DFT results

B3LYP-D4/C-PCM with 12 explicit outer waters gives Sc(C2H7O7P2)(H2O)6²⁺ (aq) (square antiprismatic, singlet, ligand bound by 2 phosphoryl O, protonated at alcohol O and phosphoryl O ×3; ligand, in any protonation state: 1-hydroxyethane-1,1-diphosphonate) a ⟨r(Sc–O_phosphoryl)⟩ of 2.143 angstrom, an average Sc–OH₂ bond length of 2.286 angstrom, a number of solute–H···OH₂ hydrogen bonds to the outer waters of 12 and a nHB accepted from outer-shell waters of 6.